Relaxed structures from a DFT study of Ge on Ga's site at the As core of the 30° Shockley partial in GaAs (F-43m)

They can include metastable forms and reference structures, such as a clean host or a free molecule. Learned potentials proposed many of the starting structures, and made any amorphous part.

The defect in the dipole's cell (As288Ga287Ge), relaxed in r2SCAN:
576
Lattice="21.4436 -19.6645 0.9696 20.3312 19.6645 -0.8532 0 0 16.0337" pbc="T T T"
As 12.501 9.407 -0.361
Ga 28.731 10.239 -0.295
As 17.197 6.132 -0.187
As 24.157 6.129 -0.155
Ga 19.517 6.943 -0.154
Ga 26.463 6.946 -0.209
As 19.496 9.399 -0.167
As 26.434 9.4 -0.215
Ga 14.833 10.215 -0.235
Ga 21.813 10.215 -0.162
As 14.86 12.677 -0.207
Ga 24.134 13.497 -0.161
Ga 17.252 3.677 -0.121
Ga 24.222 3.675 -0.1
As 21.822 12.673 -0.126
Ga 17.191 13.488 -0.134
As 24.181 15.951 -0.074
Ga 15.116 0.406 0.03
Ga 22.031 0.401 0.043
As 17.256 15.945 -0.046
Ga 19.586 16.778 -0.019
As 12.837 -0.419 0.109
Ga 26.866 -2.859 0.235
Ga 12.958 -2.856 0.273
As 29.301 -6.939 0.401
Ga 10.702 -6.197 0.448
As 10.671 -3.75 0.423
As 31.646 -3.587 0.394
Ga 31.628 -6.07 0.494
As 8.394 -6.987 0.58
Ga 6.15 -2.846 0.692
Ga 34.001 -2.809 0.86
As 6.267 -0.396 0.894
Ga 3.993 0.427 0.942
As 41.208 -0.423 1.115
Ga 38.925 0.414 1.171
As 4.24 2.879 1.206
As 34.164 -0.367 1.285
Ga 6.61 3.66 1.284
As 6.652 6.127 1.38
Ga 34.493 3.748 1.506
As 34.533 6.19 1.535
Ga 8.995 6.922 1.555
Ga 11.334 10.251 1.616
As 11.403 2.777 1.696
As 32.194 2.996 1.675
As 13.685 6.116 1.72
Ga 29.914 7.004 1.668
As 29.895 9.445 1.687
As 9.44 -0.598 1.822
Ga 13.718 3.651 1.797
Ga 27.684 3.683 1.848
As 27.627 6.14 1.787
Ga 16.012 6.937 1.802
Ga 22.996 6.942 1.849
As 16.003 9.398 1.782
As 22.97 9.398 1.838
Ga 18.328 10.213 1.834
Ga 25.281 10.214 1.8
As 25.277 12.671 1.831
As 18.432 2.859 1.905
As 25.387 2.858 1.907
Ga 20.745 3.672 1.916
As 20.684 6.127 1.858
As 18.348 12.672 1.871
Ga 20.669 13.493 1.888
Ga 23.045 16.79 1.949
As 23.225 -0.419 2.044
As 30.046 -0.409 1.951
Ga 25.525 0.404 2.006
As 20.726 15.95 1.974
As 16.248 -0.409 2.079
Ga 11.637 0.337 2.114
Ga 18.553 0.407 2.051
As 18.733 -16.787 2.211
Ga 21.047 -15.957 2.179
As 21.048 -3.684 2.184
Ga 16.399 -2.858 2.2
Ga 23.361 -2.871 2.189
As 21.114 -13.501 2.255
Ga 16.505 -12.667 2.311
Ga 23.437 -12.684 2.267
As 16.51 -10.217 2.33
As 23.458 -10.227 2.291
Ga 18.82 -9.404 2.289
Ga 25.786 -9.419 2.336
As 18.797 -6.951 2.267
As 25.776 -6.96 2.306
Ga 14.158 -6.14 2.335
Ga 21.109 -6.138 2.254
As 14.102 -3.689 2.276
As 28.057 -3.681 2.282
Ga 30.377 -2.822 2.319
Ga 11.874 -9.414 2.445
Ga 28.101 -6.138 2.378
Ga 32.171 0.656 2.378
As 30.457 -10.263 2.485
As 11.853 -6.961 2.453
As 32.798 -6.935 2.535
Ge 9.543 -2.893 2.459
Ga 7.26 -6.205 2.613
As 7.258 -3.746 2.677
Ga 35.138 -6.151 2.755
As 35.194 -3.692 2.844
Ga 37.549 -2.891 2.936
Ga 7.533 0.377 2.95
As 2.867 -0.412 2.957
Ga 0.573 0.421 3.03
As 37.786 -0.437 3.155
Ga 35.504 0.366 3.253
As 7.787 2.824 3.308
As 35.621 2.854 3.46
Ga 10.159 3.583 3.617
As 10.167 6.071 3.599
Ga 33.382 7.002 3.552
As 12.499 9.404 3.648
Ga 31.088 3.851 3.688
As 31.055 6.267 3.676
Ga 12.494 6.927 3.698
Ga 28.741 10.221 3.717
As 14.925 2.849 3.841
As 28.846 2.864 3.839
As 17.191 6.125 3.822
Ga 26.468 6.951 3.797
As 19.494 9.395 3.84
As 26.435 9.403 3.795
Ga 14.829 10.218 3.773
Ga 21.811 10.213 3.847
As 14.852 12.683 3.803
As 21.92 2.854 3.929
Ga 17.248 3.669 3.89
Ga 24.222 3.672 3.905
As 24.162 6.127 3.85
Ga 19.512 6.939 3.854
As 21.823 12.671 3.882
Ga 17.184 13.489 3.877
Ga 24.137 13.491 3.856
As 24.187 15.949 3.927
As 19.759 -0.415 4.046
Ga 22.057 0.402 4.033
Ga 28.918 0.381 3.976
As 17.242 15.947 3.973
Ga 19.572 16.779 3.991
As 26.634 -0.422 4.052
Ga 15.063 0.404 4.078
As 22.194 -16.781 4.175
Ga 17.582 -15.963 4.231
Ga 24.529 -15.956 4.184
As 17.575 -3.686 4.2
As 24.538 -3.693 4.216
Ga 19.878 -2.867 4.175
As 12.747 -0.426 4.194
As 17.647 -13.504 4.298
As 24.595 -13.499 4.272
Ga 19.959 -12.684 4.265
Ga 26.932 -12.693 4.339
As 19.975 -10.227 4.29
Ga 15.354 -9.406 4.342
Ga 22.293 -9.412 4.291
As 15.33 -6.958 4.323
As 22.275 -6.957 4.268
Ga 17.635 -6.138 4.269
Ga 24.596 -6.148 4.295
Ga 12.955 -2.863 4.281
Ga 26.855 -2.867 4.251
As 13.049 -10.224 4.419
As 26.96 -10.229 4.356
As 29.304 -6.936 4.409
As 31.662 -3.585 4.398
Ga 29.294 -9.411 4.461
Ga 10.681 -6.168 4.472
Ga 31.633 -6.069 4.5
As 10.649 -3.687 4.509
As 8.39 -6.997 4.609
Ga 6.169 -2.879 4.758
Ga 34.04 -2.847 4.853
As 6.343 -0.427 4.926
Ga 32.252 0.652 4.862
Ga 4.046 0.425 4.971
As 41.167 -0.42 5.126
Ga 38.875 0.416 5.203
As 4.246 2.881 5.217
As 34.373 -0.432 5.279
Ga 6.602 3.681 5.292
As 6.65 6.141 5.385
Ga 34.513 3.754 5.478
As 34.54 6.194 5.534
As 32.23 2.977 5.637
Ga 8.994 6.926 5.565
Ga 11.333 10.253 5.625
As 11.383 2.781 5.718
As 13.679 6.109 5.733
Ga 29.908 7.007 5.709
As 29.896 9.443 5.713
Ga 13.721 3.642 5.813
Ga 27.675 3.685 5.826
As 27.621 6.141 5.796
Ga 16.009 6.932 5.811
As 16 9.394 5.788
As 22.964 9.39 5.847
Ga 18.327 10.207 5.841
Ga 25.273 10.201 5.812
As 25.262 12.651 5.849
As 30.243 -0.352 5.947
As 18.442 2.857 5.91
As 25.38 2.857 5.915
Ga 20.752 3.671 5.923
As 20.685 6.125 5.864
Ga 22.996 6.937 5.854
As 18.347 12.665 5.876
Ga 20.667 13.488 5.894
As 16.314 -0.421 6.049
Ga 18.601 0.407 6.034
Ga 25.488 0.402 6.04
As 20.723 15.945 5.974
Ga 23.041 16.785 5.956
As 23.2 -0.423 6.062
As 18.722 -16.785 6.223
Ga 21.041 -15.956 6.189
As 21.046 -3.687 6.193
Ga 16.413 -2.872 6.196
Ga 23.357 -2.874 6.198
As 21.111 -13.5 6.264
Ga 16.51 -12.665 6.314
Ga 23.434 -12.68 6.276
As 16.511 -10.216 6.337
As 23.459 -10.223 6.3
Ga 18.82 -9.404 6.296
Ga 25.788 -9.413 6.348
As 18.796 -6.952 6.276
As 25.783 -6.951 6.316
Ga 14.172 -6.162 6.333
Ga 21.108 -6.139 6.263
As 14.119 -3.712 6.267
As 28.079 -3.66 6.288
Ga 30.405 -2.785 6.318
Ga 11.621 0.375 6.261
Ga 11.884 -9.446 6.433
As 11.876 -7.006 6.427
Ga 28.111 -6.123 6.385
As 30.456 -10.26 6.493
As 32.794 -6.934 6.545
Ga 7.234 -6.211 6.64
Ga 9.512 -2.981 6.635
As 7.226 -3.774 6.733
Ga 35.133 -6.149 6.774
As 35.177 -3.689 6.877
As 2.849 -0.414 6.944
Ga 37.526 -2.877 6.953
Ga 0.568 0.423 7.01
Ga 7.345 0.43 7.021
As 37.701 -0.416 7.197
As 9.524 -0.605 7.29
Ga 35.406 0.447 7.335
As 7.76 2.852 7.32
As 35.6 2.906 7.48
Ga 10.157 3.593 7.646
As 10.16 6.077 7.611
Ga 33.381 6.983 7.559
Ga 31.088 3.728 7.675
As 31.075 6.18 7.676
Ga 12.492 6.929 7.709
As 12.498 9.404 7.656
Ga 28.729 10.228 7.73
As 14.953 2.85 7.848
As 28.816 2.885 7.838
As 17.199 6.132 7.83
Ga 26.462 6.94 7.809
As 19.492 9.396 7.85
As 26.432 9.391 7.805
Ga 14.831 10.213 7.781
As 14.857 12.675 7.809
Ga 29 0.44 7.911
As 21.921 2.853 7.94
Ga 17.265 3.679 7.894
Ga 24.224 3.672 7.915
As 24.157 6.125 7.861
Ga 19.518 6.942 7.862
Ga 21.808 10.21 7.856
As 21.81 12.665 7.893
Ga 17.187 13.486 7.881
Ga 24.12 13.484 7.869
As 24.144 15.937 7.948
As 26.7 -0.41 8.03
As 17.249 15.943 7.968
Ga 19.577 16.778 7.993
As 12.97 -0.457 8.142
As 19.75 -0.416 8.064
Ga 15.217 0.41 8.055
Ga 22.044 0.4 8.052
As 22.193 -16.781 8.182
Ga 17.58 -15.955 8.245
Ga 24.527 -15.954 8.197
As 17.574 -3.69 8.209
As 24.544 -3.685 8.223
Ga 19.876 -2.868 8.184
As 17.643 -13.498 8.31
As 24.594 -13.498 8.279
Ga 19.956 -12.68 8.276
As 19.975 -10.223 8.3
Ga 22.293 -9.408 8.3
As 15.328 -6.966 8.335
As 22.277 -6.952 8.276
Ga 17.632 -6.142 8.278
Ga 24.599 -6.142 8.303
Ga 12.994 -2.916 8.29
Ga 26.864 -2.859 8.252
Ga 26.932 -12.699 8.354
As 13.043 -10.238 8.429
As 26.959 -10.233 8.367
Ga 15.349 -9.416 8.351
As 29.3 -6.937 8.419
As 31.646 -3.585 8.41
Ga 29.291 -9.412 8.471
Ga 10.736 -6.301 8.473
Ga 31.628 -6.068 8.511
As 10.763 -3.894 8.478
As 8.399 -7.004 8.616
Ga 6.109 -2.886 8.762
Ga 34.002 -2.808 8.876
As 6.155 -0.424 8.953
Ga 3.912 0.439 9.005
As 41.191 -0.422 9.117
Ga 38.912 0.417 9.179
As 4.226 2.884 9.236
As 34.165 -0.365 9.299
Ga 6.598 3.668 9.328
As 6.646 6.132 9.405
Ga 34.492 3.751 9.523
As 34.53 6.193 9.555
Ga 8.991 6.924 9.582
Ga 11.332 10.252 9.634
As 11.435 2.8 9.709
As 32.193 2.996 9.692
As 13.694 6.127 9.737
Ga 29.912 6.997 9.686
As 29.899 9.434 9.707
As 9.589 -0.629 9.848
Ga 13.749 3.667 9.815
As 27.625 6.135 9.805
Ga 16.02 6.944 9.819
As 16.004 9.402 9.798
Ga 25.276 10.209 9.818
As 18.445 2.86 9.92
As 25.385 2.856 9.925
Ga 20.753 3.674 9.931
Ga 27.682 3.679 9.865
As 20.687 6.127 9.874
Ga 22.997 6.94 9.866
As 22.967 9.393 9.856
Ga 18.328 10.213 9.851
As 18.34 12.67 9.888
As 25.272 12.659 9.851
Ga 20.659 13.488 9.906
As 30.045 -0.408 9.969
Ga 25.523 0.403 10.025
As 20.703 15.944 9.991
Ga 23.014 16.781 9.974
As 16.33 -0.419 10.088
As 23.223 -0.419 10.063
Ga 11.788 0.382 10.096
Ga 18.61 0.41 10.063
As 18.727 -16.785 10.228
Ga 21.041 -15.953 10.197
As 21.046 -3.684 10.203
Ga 16.427 -2.871 10.213
Ga 23.359 -2.871 10.206
As 21.11 -13.498 10.272
Ga 16.503 -12.667 10.329
Ga 23.433 -12.682 10.285
As 23.456 -10.225 10.309
Ga 18.817 -9.404 10.307
As 18.795 -6.951 10.287
As 25.774 -6.959 10.326
Ga 14.174 -6.165 10.349
Ga 21.107 -6.137 10.272
As 14.141 -3.715 10.295
As 28.056 -3.679 10.3
Ga 30.376 -2.822 10.337
As 16.507 -10.217 10.351
Ga 25.784 -9.418 10.359
Ga 28.099 -6.137 10.396
Ga 9.585 -3.023 10.445
Ga 32.171 0.656 10.396
As 30.455 -10.261 10.503
Ga 11.892 -9.465 10.462
As 11.891 -7.036 10.47
As 32.797 -6.935 10.551
Ga 7.243 -6.183 10.638
As 7.262 -3.744 10.707
Ga 35.137 -6.151 10.772
As 35.193 -3.692 10.86
Ga 7.495 0.363 10.91
Ga 37.547 -2.89 10.953
As 2.782 -0.42 10.983
Ga 0.514 0.426 11.047
As 37.784 -0.435 11.17
Ga 35.503 0.367 11.27
As 7.816 2.801 11.316
As 35.618 2.857 11.479
As 10.171 6.066 11.613
Ga 33.383 6.999 11.581
Ga 10.192 3.576 11.651
Ga 31.088 3.85 11.706
As 31.055 6.265 11.696
Ga 12.497 6.931 11.715
As 12.499 9.407 11.664
Ga 28.739 10.23 11.73
As 17.2 6.132 11.838
Ga 26.468 6.95 11.814
As 26.437 9.401 11.81
Ga 14.83 10.221 11.791
As 14.85 12.684 11.821
As 14.948 2.856 11.856
As 21.92 2.855 11.948
As 28.845 2.863 11.858
Ga 17.262 3.677 11.904
Ga 24.222 3.672 11.924
As 24.163 6.127 11.868
Ga 19.518 6.942 11.871
As 19.495 9.397 11.857
Ga 21.81 10.213 11.863
As 21.817 12.668 11.898
Ga 17.182 13.49 11.896
Ga 24.128 13.493 11.868
As 24.17 15.945 11.942
Ga 28.917 0.381 11.995
As 17.238 15.947 11.992
Ga 19.566 16.778 12.014
As 12.868 -0.432 12.146
As 19.766 -0.414 12.081
As 26.631 -0.421 12.072
Ga 15.14 0.407 12.057
Ga 22.061 0.403 12.059
As 22.182 -16.78 12.195
Ga 17.579 -15.961 12.249
Ga 24.518 -15.951 12.213
As 17.577 -3.685 12.23
As 24.535 -3.692 12.235
Ga 19.879 -2.866 12.199
As 17.644 -13.502 12.318
As 24.59 -13.496 12.292
Ga 19.956 -12.682 12.285
As 19.972 -10.224 12.309
Ga 22.29 -9.41 12.31
As 22.272 -6.955 12.287
Ga 17.635 -6.137 12.292
Ga 24.594 -6.146 12.314
Ga 12.961 -2.886 12.278
Ga 26.853 -2.867 12.269
Ga 26.931 -12.7 12.37
As 26.959 -10.233 12.377
Ga 15.353 -9.406 12.366
As 15.33 -6.957 12.353
As 29.303 -6.936 12.426
As 31.662 -3.585 12.415
As 13.051 -10.229 12.459
Ga 29.293 -9.412 12.481
Ga 10.716 -6.202 12.46
Ga 31.633 -6.069 12.517
As 10.701 -3.773 12.471
As 8.403 -6.993 12.614
Ga 6.141 -2.863 12.739
Ga 34.041 -2.847 12.871
As 6.26 -0.412 12.904
Ga 32.254 0.651 12.88
Ga 3.991 0.421 12.963
As 41.148 -0.421 13.157
Ga 38.861 0.415 13.228
As 4.243 2.873 13.231
As 34.376 -0.432 13.298
Ga 6.622 3.633 13.319
As 6.657 6.109 13.403
Ga 34.513 3.755 13.501
As 34.54 6.195 13.562
Ga 8.996 6.916 13.582
Ga 11.332 10.251 13.642
As 9.438 -0.56 13.708
As 11.427 2.79 13.724
As 32.23 2.976 13.656
As 13.692 6.125 13.745
Ga 29.908 7.012 13.726
As 29.896 9.449 13.727
Ga 13.733 3.662 13.823
Ga 27.675 3.687 13.844
As 27.622 6.144 13.813
Ga 16.017 6.943 13.826
As 16.006 9.402 13.805
Ga 25.277 10.212 13.824
As 18.44 2.86 13.931
As 25.379 2.858 13.934
Ga 20.75 3.673 13.942
As 20.686 6.127 13.882
Ga 22.998 6.941 13.872
As 22.968 9.395 13.863
Ga 18.33 10.212 13.859
As 18.349 12.669 13.894
As 25.273 12.663 13.855
Ga 20.668 13.491 13.911
As 30.244 -0.352 13.964
As 20.727 15.946 13.995
Ga 23.045 16.785 13.971
As 16.297 -0.413 14.084
As 23.197 -0.421 14.09
Ga 11.614 0.343 14.116
Ga 18.588 0.409 14.065
Ga 25.486 0.403 14.062
As 18.717 -16.786 14.241
Ga 21.035 -15.955 14.209
As 21.044 -3.685 14.217
Ga 16.402 -2.864 14.223
Ga 23.355 -2.872 14.219
As 21.108 -13.499 14.282
Ga 16.51 -12.663 14.336
Ga 23.432 -12.679 14.295
As 23.458 -10.221 14.318
Ga 18.819 -9.402 14.318
As 25.783 -6.951 14.333
As 18.793 -6.949 14.3
Ga 21.105 -6.138 14.284
As 14.105 -3.693 14.298
As 28.08 -3.66 14.304
Ga 30.405 -2.786 14.335
As 16.51 -10.213 14.362
Ga 25.788 -9.412 14.366
Ga 14.163 -6.143 14.358
Ga 28.111 -6.124 14.402
As 30.456 -10.267 14.509
Ga 11.88 -9.425 14.47
As 11.866 -6.982 14.464
Ga 9.519 -2.841 14.455
As 32.793 -6.935 14.562
Ga 7.242 -6.173 14.632
As 7.257 -3.737 14.705
Ga 35.132 -6.15 14.792
As 35.177 -3.689 14.896
Ga 37.527 -2.878 14.975
As 2.842 -0.415 14.959
Ga 0.565 0.423 15.035
Ga 7.58 0.351 14.966
As 37.702 -0.418 15.226
As 7.803 2.809 15.341
Ga 35.408 0.444 15.357
As 35.602 2.902 15.499
Ga 10.17 3.585 15.645
As 10.171 6.072 15.623
Ga 33.378 6.995 15.584
Ga 31.09 3.732 15.692
As 31.075 6.184 15.693
Ga 12.495 6.931 15.722
Ga 29.002 0.441 15.928
As 14.938 2.855 15.864
As 28.818 2.887 15.855
As 26.703 -0.409 16.048
As 21.918 2.855 15.959
As 19.731 -0.413 16.096
As 22.196 -16.781 16.196
Ga 24.531 -15.955 16.207
As 17.563 -3.681 16.236
As 24.547 -3.685 16.24
Ga 19.868 -2.865 16.207
Ga 17.581 -15.957 16.265
As 17.645 -13.499 16.328
As 24.596 -13.499 16.295
Ga 19.957 -12.681 16.295
As 19.977 -10.224 16.317
Ga 22.294 -9.409 16.318
As 22.279 -6.953 16.294
Ga 17.625 -6.134 16.301
Ga 24.6 -6.141 16.319
Ga 26.938 -12.707 16.364
As 26.961 -10.239 16.38
Ga 15.345 -9.404 16.374
As 15.318 -6.952 16.359
As 13.037 -10.22 16.462
Ga 29.293 -9.416 16.486
